Calculated properties

Compound; Case; Functional; Remark; Result
α-cristobalite SiO2(101) with single silanols (one OH per surface Si) at 4.9 per nm²; "reaction O-InMe2* + O3 → O-InMe(OOOMe)* (oxidant's insertion; following O-H* + InMe3 → O-InMe2* + CH4; the grafted In is bonded to one O and one OH of the surface), A = 1.63 nm² per surface cell"; transition-state theory on ωB97M-V//r2SCAN+rVV10; "not checked against measurements; one determinant describes ozone poorly"; base-10 logarithm of the per-site rate (s⁻¹, per free site) of barrier crossing from the gas at 1 Torr and 400 °C 4.8
H-terminated Si0.5Ge0.5(100)-(2×1) with one H per dimer atom; etch step (*GeH)(*Si)2Si(OH) + H2O(g) → (*Si)2Si(OH)2 + *GeH2 (H2O breaking the Si-Ge dimer bond), 1.22 nm² surface cell, reaction at Si breaking its 2.47 Å bond, initial-state bond distances 1.66 Å (O), 2.35 Å (Si), 2.36 Å (Si) and 2.47 Å (Ge); transition-state theory on r2SCAN+rVV10; "this method missed its lab check on barriers; one random arrangement of the alloy"; "log10 reaction rate (s⁻¹ per free site, from gas, 1 Torr, 25 °C) -9.9; log10 reaction rate (s⁻¹ per free site, from gas, 1 Torr, 250 °C) -4.8; log10 reaction rate (s⁻¹ per free site, from gas, 1 Torr, 600 °C) -2.0; log10 of the rate constant in s⁻¹ for reaction from the adsorbed state at 25 °C -7.0; log10 of the rate constant in s⁻¹ for reaction from the adsorbed state at 250 °C 0.9; log10 of the rate constant in s⁻¹ for reaction from the adsorbed state at 600 °C 5.1"
Si(100)-(2×1), with one Cl on each dimer atom; "etch step Cl2(g) → Cl (on the site's neighbour Si) + Cl (on the site's own Si), with the surface's Si-Si parted (the first reaction of Cl2 near the Si-O back bond of (*O)(*Si)(*SiCl)SiCl; O inserted in one of its back bonds), 1.18 nm² cell"; transition-state theory on rev-vdW-DF2//r2SCAN+rVV10; "r2SCAN+rVV10 missed its lab check on barriers; another bond may react more easily"; "log10 reaction rate (s⁻¹ per free site, from gas, 1 Torr, 25 °C) -2.4; log10 reaction rate (s⁻¹ per free site, from gas, 1 Torr, 250 °C) -0.3; log10 reaction rate (s⁻¹ per free site, from gas, 1 Torr, 600 °C) 1.0; log10 of the rate constant in s⁻¹ for reaction from the adsorbed state at 25 °C 4.2; log10 of the rate constant in s⁻¹ for reaction from the adsorbed state at 250 °C 7.5"
clean Pt(111) surface; etch step SF6(g) → 3 F (each on 1 Pt) + SF3 (near the surface, with no covalent bond to it), where the SF3 is held as a cation (SF6 breaking its S-F bond), surface area of 1.07 nm² per cell; transition-state theory on r2SCAN+rVV10; "not checked against measurements; a structure isn't fully relaxed; its electronic state is in doubt"; "log10 of the rate per empty site in s⁻¹ for gas-phase reactant at 1 Torr crossing the barrier at 25 °C -10.2; log10 of the rate per empty site in s⁻¹ for gas-phase reactant at 1 Torr crossing the barrier at 250 °C -3.7; log10 of the rate per empty site in s⁻¹ for gas-phase reactant at 1 Torr crossing the barrier at 600 °C 0.0; log10 of the rate constant (s⁻¹) from the adsorbed state at 25 °C -4.7; log10 of the rate constant (s⁻¹) from the adsorbed state at 250 °C 3.6; log10 of the rate constant (s⁻¹) from the adsorbed state at 600 °C 8.1"
otherwise hydrogen-terminated 4H-SiC(000-1) surface; reaction H(g) + SiH2Cl* → SiH2* + HCl(g) (abstraction by a radical) at a surface C atom, adsorbate on an adjacent C: H, cell area: 0.98 nm²; transition-state theory on HSE06-D3(BJ)//r2SCAN+rVV10 with a ωB97M-V cluster correction; r2SCAN+rVV10 missed its lab check on barriers; "log10 reaction rate (s⁻¹ per free site, from the gas, 1 Torr, 1100 °C) 2.5; log10 reaction rate (s⁻¹ per free site, from the gas, 1 Torr, 1350 °C) 3.0; log10 reaction rate (s⁻¹ per free site, from the gas, 1 Torr, 1600 °C) 3.3"
Ge(111), with one Cl on each top Ge atom; etch step (*Ge)3GeCl + HCl(g) → (*Ge)2GeCl2 + *GeH (HCl breaking the Ge-Ge back bond), 1.25 nm² cell; transition-state theory on r2SCAN+rVV10; this method missed its lab check on barriers; "log10 of the rate per empty site in s⁻¹ for gas-phase reactant at 1 Torr crossing the barrier at 25 °C -37.1; log10 of the rate per empty site in s⁻¹ for gas-phase reactant at 1 Torr crossing the barrier at 250 °C -20.1; log10 of the rate per empty site in s⁻¹ for gas-phase reactant at 1 Torr crossing the barrier at 600 °C -11.0; log10 of the rate constant (s⁻¹) from the adsorbed state at 25 °C -30.8"